{"compound": "reaction AlH3(N(CH3)3)* → AlH2(N(CH3)3)* + H* on Al-terminated θ-CuAl2(001) precovered with 21.9 Cu per nm²", "system": "surface cell area 1.46 nm²", "method": "harmonic transition-state theory on optB88-vdW//rev-vdW-DF2", "remark": "the same calculation in rev-vdW-DF2 missed its lab check on clean surfaces' barriers; the surface itself rearranges; the layer rearranges into a lower form than its reference; an adsorbed state may be short-lived; it may split as it lands; the layer has a lower arrangement that the search missed; the barrier may be far too high, as the path may not begin at the reactant's lowest pose; counts from the reactant's rearranged layer; the top may be too high, as its layer is in a higher form than the reactant's; the layer is metastable; may be too fast, as any rise to the separated fragments isn't counted", "log10(k_f/s⁻¹) at 200 °C": 5.3, "log10(k_f/s⁻¹) at 300 °C": 6.7, "log10(k_f/s⁻¹) at 400 °C": 7.6}
{"compound": "an O vacancy near the interface of monoclinic ZrO2(001) on amorphous SiO2", "system": "0.6 Å into the amorphous SiO2 from interface 1, at a site bonded to 1 Si + 1 Zr", "method": "HSE06", "remark": "one site in one model; a metastable level; this method missed its lab check", "+1/0 trap level above the valence band edge of amorphous SiO₂ [eV]": 4.51, "(+1/0) charge transition level below the CBM of amorphous SiO₂ [eV]": 2.97}
{"compound": "OH-terminated amorphous SiO₂ (4.1 OH nm⁻²)", "system": "(cyclopentadienyl)tris(dimethylamido)hafnium adsorbed, 1.45 nm² supercell", "method": "ωB97M-V//r2SCAN+rVV10", "remark": "not checked against measurements; one patch of a glass that a learned potential made; the slab has a lower form", "molecular adsorption energy (negative if bound) [eV]": -1.32}
{"compound": "free-standing θ-Al₂O₃(100) slab (C2/m) with 6 cation layers", "system": "indexed on a 11.8 × 2.9 × 5.6 Å cell, 2×1 cell, with 2 × (O replaced by 2 F) on each face per 33 Å² cell", "method": "r2SCAN+rVV10", "remark": "not checked against measurements", "bond length averaged over cation layer 1 as counted from each of the two surfaces [angstrom]": 1.784, "bond length averaged over cation layer 2 as counted from each of the two surfaces [angstrom]": 1.850, "bond length averaged over cation layer 3 as counted from each of the two surfaces [angstrom]": 1.850}
{"compound": "bare W(110)", "system": "Mo(CO)6 adsorbed on a full inhibitor layer of 1,3-dimethylimidazol-2-ylidene (bound by IMe → C5H7N2* + ½ H2; 3.4 per nm²), less one molecule per cell,, 1.48 nm² cell", "method": "transition-state theory on r2SCAN+rVV10", "remark": "not checked against measurements; the adsorbed molecule has taken so much charge that it has all but reacted; with estimated vibrations", "Arrhenius activation energy for molecular desorption (250 °C) [eV]": 4.57, "log₁₀ of the Arrhenius prefactor for desorption of the intact molecule, in s⁻¹, at 250 °C": 19.5, "log10 of the molecular desorption rate constant in s⁻¹ at 150 °C": -34.9, "log10 of the molecular desorption rate constant in s⁻¹ at 250 °C": -24.5, "log10 of the molecular desorption rate constant in s⁻¹ at 350 °C": -17.5}
{"compound": "gaseous SbFCl⁻", "system": "singlet, anion of: chlorofluoroantimony", "method": "r2SCAN-D4//ωB97X-D3(BJ)", "remark": "a ground state's spin is unsure", "triplet energy relative to the singlet (without ZPE) [eV]": -0.03}
{"compound": "gaseous tBuF⁺", "system": "doublet, cation of: tert-butyl fluoride", "method": "ωB97X-D3(BJ)", "minimum bond length d_min(C–H) [angstrom]": 1.095, "length of the longest C–H bond [angstrom]": 1.108, "shortest bond distance r(C–C) [angstrom]": 1.493, "bond length r_max(C–C) [angstrom]": 1.948, "r(C–F) [angstrom]": 1.321}
{"compound": "otherwise adsorbate-free Si(001) 2×1 surface with one As atom in the subsurface directly under the adsorption site", "system": "reaction Cl* + H* → HCl(g) (recombinative desorption) at neighbouring atoms of two dimers in one row (Si-Cl and Si-H), 2.36 nm² surface cell", "method": "HSE06-D3(BJ)//r2SCAN+rVV10", "remark": "r2SCAN+rVV10 missed its lab check on barriers; its electronic state is in doubt; no saddle was found", "activation energy E_a [eV]": 2.89}
{"compound": "Ru(chd)(CO)3 adsorbed on Ru(0001) precovered with 10.1 H per nm²", "system": "1.59 nm² cell, chd: 1,3-cyclohexadiene", "method": "RPBE//rev-vdW-DF2", "remark": "the same calculation in rev-vdW-DF2 missed its lab check on clean surfaces; the search may have missed a lower arrangement of the layer", "adsorption energy ΔE_ads (exothermic negative) [eV]": -0.49, "coverage-induced change in adsorption energy from the clean surface (positive if weaker) [eV]": 0.71}
{"compound": "HF at the mono-Cl-terminated Ge(111) surface, one Cl per topmost Ge", "system": "associative (non-dissociative) adsorption at 0.80 nm⁻²", "method": "ωB97M-V//r2SCAN+rVV10", "remark": "not checked against measurements", "adsorbate binding energy E_b (more negative = stronger binding) [eV]": -0.13}
{"compound": "gas-phase DEA reaction SiH₂F₂ + e⁻ → SiH₂F + F⁻", "method": "PBE0-D3(BJ)//ωB97X-D3(BJ)", "remark": "not checked against measurements", "0 K thermochemical threshold energy [eV]": 3.32}
{"compound": "decomposition of *CCCC to *CCC and *C over γ-TiAl(110) with Al termination", "method": "optB88-vdW//rev-vdW-DF2", "remark": "the same calculation in rev-vdW-DF2 missed its lab check; the surface itself rearranges", "forward activation barrier from the adsorbed reactant [eV]": 0.89}
{"compound": "Ga adatom on free-standing 1H-WS₂ monolayer with a WS_3 vacancy cut from the upper face, one W removed with three of its S neighbours", "method": "r2SCAN+rVV10", "remark": "not checked against measurements; leaving the opening costs more", "through-sheet diffusion barrier from the deepest site [eV]": 0.88}
{"compound": "Pd(111) with a single Pd adatom", "method": "transition-state theory on RPBE with PBEsol's prefactor", "remark": "the same calculation in r2SCAN+rVV10 missed its lab check on barriers; the slab's magnetism may be an artefact", "hop frequency per pathway in the easiest direction at 25 °C [s⁻¹]": 3.4e+10, "hop frequency per pathway in the easiest direction at 100 °C [s⁻¹]": 7.7e+10}
{"compound": "OH⁻-induced Si–N bond scission at the Si(OH)₂-NH unit of the silicon nitride model ring Si(OH)₂NH(SiH₂NH)₂ in water", "system": "3 additional explicit water molecules, 1 M etchant, associative mechanism", "method": "LC-ωPBE-D3(BJ)/SMD//B3LYP-D4", "remark": "this method missed its lab check", "ΔG_RC relative to isolated reactants (T = 25 °C) [kJ/mol]": 3.6, "ΔG‡(TS1) vs. separated reactants (Si–O formation, 25 °C) [kJ/mol]": 52.4, "G(adduct intermediate) − G(separated reactants) at 25 °C [kJ/mol]": 35.4, "Gibbs free energy of TS2 (Si–N bond cleavage with 2 H transfers) relative to the separated reactants at 25 °C [kJ/mol]": 56.2, "G_rel of the product complex (25 °C, reference: infinitely separated reactants) [kJ/mol]": -42.6}
{"compound": "2,2,6,6-tetramethyl-3,5-heptanedione (enol) adsorbed on bare β-Mo2N(001)", "system": "associative (non-dissociative) adsorption at 0.69 nm⁻²", "method": "r2SCAN+rVV10", "remark": "the surface is metastable, as it has a lower form", "adsorbate charge state from Bader charge analysis (net charge, electron gain negative) [e]": -1.28, "adsorbate-induced work-function shift, Δφ [eV]": -0.42}
{"compound": "monoclinic (P21/c) ZrO2 with Cr on 6.25% of the cation sites and compensating vacancies on 1.56% of the O sites", "system": "stress-free, one quasi-random Zr30Cr2O63 cell", "method": "LDA", "remark": "not checked against measurements", "shortest axis of the pseudocubic unit cell [angstrom]": 5.081, "second-longest pseudocubic lattice parameter [angstrom]": 5.144, "long-axis lattice parameter of the pseudocubic cell [angstrom]": 5.253}
{"compound": "polar orthorhombic ZrO₂ (space group 29) with a cation-site Ge fraction of 6.25%", "system": "film orientation (111), +2% biaxial strain, Zr₃₀Ge₂O₆₄ simulation cell, one quasi-random structure", "method": "LDA", "remark": "not checked against measurements; the polar phase is strongly distorted", "cell parameter a [angstrom]": 5.277, "b-axis length [angstrom]": 5.029, "c lattice parameter [angstrom]": 5.038}
{"compound": "HfSiO4", "space_group": "I41/amd", "system": "Si on Hf's site next to interstitial H, charge +1, C1 symmetry, local vibrational mode: the highest of 3, mainly a stretch of O-H", "method": "r2SCAN", "remark": "rough, as the stretch pulls hard on its neighbours", "change in harmonic wavenumber upon deuteration at the defect's H site [cm^-1]": -846.0, "ratio of harmonic wavenumbers before and after replacing the H atom in the defect with deuterium": 1.370, "Δω_harm (¹⁶O → ¹⁸O at an O site 1.00 Å from the defect H) [cm^-1]": -10.7}
{"compound": "amorphous In-Ga-Zn oxide (In:Ga:Zn = 1:1:2)", "system": "O atom (bonded to 2 In, 1 Ga and 1 Zn; to 2 In and 2 Zn without the defect; 3.55 Å from the defect) at interstitial H (charge -1; as a hydroxyl; nearest metals Zn at 2.4 Å, Zn at 2.5 Å, In at 2.7 Å, Zn at 2.8 Å and Zn at 3.3 Å)", "method": "r2SCAN", "remark": "such values missed their lab check; a learned potential made the glass; metals trap two of the electrons, and in HSE06 such forms are almost never as stable as charge +1; includes a lasting rearrangement of the glass", "¹⁷O QCC (C_Q) [MHz]": -0.98, "EFG asymmetry parameter η": 0.36}
{"compound": "the gas-phase dissociation AlCl2(OCH2CF3) → AlCl2 + OCH2CF3", "method": "B2GP-PLYP-D3(BJ)//ωB97X-D3(BJ)", "remark": "not checked against measurements", "bond dissociation energy (BDE) at 0 K [eV]": 5.05}
{"compound": "Hf₀.₅Zr₀.₅O₂:La,Al (antipolar Pbca, La = 6.25% of cations, Al = 6.25% of cations, compensating V_O = 3.12% of O sites)", "system": "σ = 0, single SQS configuration, Hf₁₄Zr₁₄La₂Al₂O₆₂", "method": "r2SCAN+rVV10", "remark": "not checked against measurements; the polar phase is strongly distorted", "energy relative to the polar o-phase (Pca2_1) [meV per formula unit]": -7.7}
{"compound": "B_N defect in a freestanding h-BN monolayer", "method": "r2SCAN+rVV10", "remark": "the conduction band edge is a weakly bound state; such values missed their lab check", "donor level (+1/0) below E_c [eV]": 5.64, "acceptor level (0/-1) below E_c [eV]": 2.09}
{"compound": "polar orthorhombic ZrO₂ (space group 29) with a cation-site Ce fraction of 6.25%", "system": "film constrained in plane to the (111) net of the polar phase, biaxially strained by -2%, own lowest-energy orientation, alloy modeled by one Zr₃₀Ce₂O₆₄ SQS", "method": "HSE06 on r2SCAN+rVV10 geometries", "remark": "not checked against measurements", "relative energy (polar Pca2_1 film = 0) [meV per formula unit]": -0.3}